Calculated properties

MoHfTe<sub>4</sub> (No. 6) (same cell size and shape as WMoTe<sub>4</sub>) was studied in LDA, where its density of states N(E) averaged over approximately E<sub>F</sub> ± 0.4 eV equals 0.405 states/eV per atom.

MoNb<sub>5</sub>C<sub>3</sub>N<sub>3</sub> (No. 156) (+1.5% biaxial strain parallel to (0001)) was studied in MS2, where its density of states N(E) averaged over approximately E<sub>F</sub> ± 0.4 eV equals 0.456 states/eV per atom.

Ga<sub>3</sub>B<sub>3</sub>N<sub>5</sub>P (No. 156) was studied in PBE+D3(BJ) (remark: doubtful), where its density of states N(E) averaged over approximately E<sub>F</sub> ± 0.4 eV equals 0.123 states/eV per atom.

Within revPBE, TaSiC2 (Pm) is found to have a density of states N(E) averaged over approximately E<sub>F</sub> ± 0.4 eV of 0.342 states/eV per atom.